{"formula": "clean RuAl(110)", "case": "Cl atom (bonded to Mo, and to Al and 2 Ru of the surface) of intact adsorbed MoO2Cl2, coverage 1.00 per nm²", "xc": "r²SCAN ΔSCF on r²SCAN+rVV10 geometries", "remark": "its lab check passed, but had no case like this; partly dissociated, with a bond stretched by over 18%; at best metastable, as a reacted form is lower", "Cl 2p3/2 binding energy (referenced to the Fermi level, calibrated to one measured line) [eV]": 199.20}
{"formula": "AlN(0001), with three F for every four top Al atoms", "case": "etch step *AlF2 + HF(g) → *AlF2-F + H (on 1 N) (HF splitting its H-F bond), 1.00 nm² cell", "xc": "r²SCAN+rVV10", "remark": "the polar slab has an unscreened field; charges from the smooth valence density", "net Bader charge on the atoms originating from the gas at the transition state [e]": -0.14}
{"formula": "atomic Cl coadsorbed with 9.9 preadsorbed O atoms per nm² on Rh(111)", "case": "1.01 nm² cell", "xc": "rev-vdW-DF2", "remark": "this method missed its lab check on clean surfaces; the layer rearranges into a higher form than its reference, and a lower one may exist; the search may have missed a lower arrangement of the layer", "adsorption energy (negative values indicate binding) [eV]": -2.24, "weakening of adsorption relative to the clean surface (positive if weaker) [eV]": 1.36}
{"formula": "α-quartz SiO2", "sg": "P3221", "case": "B on Si's site next to Ge on Si's site, charge +1, spin 1, about C1 symmetry, nucleus: O with 1 B at 1.45 Å and 1 Si at 1.68 Å, 2.36 Å from the atom with the most spin", "xc": "r²SCAN on HSE06 geometries", "remark": "HSE06, which gave the structure, may spread the hole too far; in a test radical the isotropic part was over 25% off the all-electron value", "¹⁷O A_iso [MHz]": -29.6, "anisotropic part b of the ¹⁷O hyperfine interaction (A∥ = a_iso + 2b) [MHz]": -37.5}
{"formula": "clean Mo(110) vs. a-Si₃N₄, σ(NH₂) = 4.3 nm⁻², σ(NH) = 4.3 nm⁻²", "case": "initial uptake of Mo(CO)6 after the inhibitor aniline (100 Pa; a full layer wherever it stays), precursor at 10 Pa", "xc": "transition-state theory on rev-vdW-DF2//r²SCAN+rVV10 (no better than guessing on published processes)", "remark": "this method missed its lab check on sticking probabilities; first steps on ideal surfaces, not a film's selectivity; one patch of a glass that a learned potential made; the slab has a lower form; this approach missed its lab check on selectivity; uptake on Mo(110) may be too low", "log10(R_Mo(110)/R_Si₃N₄) for uptake at 150 °C": -6.0, "log10(R_Mo(110)/R_Si₃N₄) for uptake at 250 °C": -5.5, "log10(R_Mo(110)/R_Si₃N₄) for uptake at 350 °C": -5.3}
{"formula": "gaseous CH2Br2", "case": "name: dibromomethane", "xc": "ωB97M-V//ωB97X-D3(BJ)", "remark": "not checked against measurements", "IE_ad (rearranged cation structure) [eV]": 10.07, "EA_ad (anion is a loosely bound fragment complex) [eV]": 0.86}
{"formula": "gas-phase dissociative ionization e⁻ + SnMe3(NC4H8) → SnMe2(NC4H8) + CH3⁺ + 2 e⁻", "case": "ligand: pyrrolidino", "xc": "B2GP-PLYP-D3(BJ)//ωB97X-D3(BJ)", "remark": "not checked against measurements", "0 K thermochemical threshold energy [eV]": 12.54}
{"formula": "gas-phase ion-pair formation e⁻ + HfCl3(NMe2) → HfCl2(NMe2)⁺ + Cl⁻ + e⁻", "xc": "ωB97M-V//ωB97X-D3(BJ)", "remark": "not checked against measurements", "0 K thermochemical threshold energy [eV]": 8.53}
{"formula": "3C-SiC", "sg": "F-43m, cubic", "case": "chromium dopant on a silicon site, neutral, 2 unpaired electrons", "xc": "r2SCAN meta-GGA", "distance of the chromium atom from its nominal lattice position [angstrom]": 0.00}
{"formula": "H–Si(111) (one H on each surface Si)", "case": "ordered monolayer of the alkyne C20H38 (Si-H* + R-C≡CH → Si-CH=CHR*, R = octadecyl), 5.21 molecules per nm², 2 per cell", "xc": "BEEF-vdW on rev-vdW-DF2 geometries", "remark": "not checked against measurements", "reaction energy per molecule relative to the uncoated surface and gas-phase molecules (negative = favorable) [eV]": -1.33}
{"formula": "zinc-blende BP", "sg": "F-43m, cubic", "case": "ruthenium interstitial", "xc": "HSE06 hybrid DFT", "remark": "a lower state may be missing; less sure for a partly filled d or f shell; this method missed its lab check", "E(+/0) - E_VBM [eV]": 0.66, "E_CBM - E(+/0) [eV]": 1.30, "E(0/-) - E_VBM [eV]": 1.68, "E_CBM - E(0/-) [eV]": 0.28}
{"formula": "bare Cu(111) slab", "case": "reaction benzaldehyde → C7H5O* + H* (by C-H scission), 0.88 nm² cell, gas at 10 Pa", "xc": "transition-state theory on r²SCAN+rVV10", "remark": "this method missed its lab check on sticking probabilities", "k_B T² d ln k/dT for the reaction from the adsorbed state at 250 °C [eV]": 0.99, "log10(ν / s⁻¹) of the reaction out of the adsorbed state at 250 °C": 14.1, "base-10 logarithm of the unimolecular rate constant from the adsorbed state in s⁻¹ at 250 °C": 4.5, "lg(k_rev/s⁻¹), T = 250 °C": 8.8, "log10 of the reactive sticking probability at 250 °C": -3.0}
{"formula": "a-Al₂O₃ slab with 7.2 surface OH per nm²", "case": "reaction [C5H7O2]* + MoOCl4 → Cl* + [C5H7O2]MoOCl3* at a full inhibitor layer of acetylacetone (enol) (bound by Hacac + OH* → C5H7O2* + H2O; 3.6 per nm²), 1.11 nm² cell, gas at 10 Pa", "xc": "transition-state theory on r²SCAN+rVV10", "remark": "not checked against measurements; a higher saddle may lie on the way; an unconfirmed saddle; one patch of a glass that a learned potential made; the adsorbed precursor is ionized, so this holds only at about one per cell; the slab has a lower form; with estimated vibrations", "log10(ν / s⁻¹) of the reaction out of the adsorbed state at 400 °C": 12.3, "base-10 logarithm of the unimolecular rate constant from the adsorbed state in s⁻¹ at 400 °C": -10.8}
{"formula": "substitutional gallium on an titanium site in a-Ti₄₂C₁₇N₄₁", "case": "mean over sites", "xc": "RPBE on r²SCAN geometries", "remark": "not checked against measurements; a learned potential made the glass; some hops differ from the host atom's; sites were chosen for an easy hop of the host's atom", "binding energy to a neighboring Ti vacancy (positive = attractive) [eV]": 0.43}
{"formula": "gas-phase ion-pair formation e⁻ + MoCp(allyl)(CO) → MoCp(allyl)⁻ + CO⁺ + e⁻", "xc": "r²SCAN-D4//ωB97X-D3(BJ)", "remark": "not checked against measurements; a ground state's spin is unsure", "0 K thermochemical threshold energy [eV]": 15.20}
{"formula": "the reaction NO* → N* + O* on Si-terminated ZrSi2(021) (axes c < a < b)", "xc": "harmonic transition-state theory on rev-vdW-DF2", "remark": "this method missed its lab check on barriers; no saddle was found on the path", "base-10 logarithm of the per-site reverse rate constant in s⁻¹ at 300 °C and unit coverages": -16.7}